Computed values

Compound, Space group, Method, Rigidity modulus [GPa], Young's modulus E [GPa]
AlYEr, "Pnma, no. 62", r2SCAN, 33, 83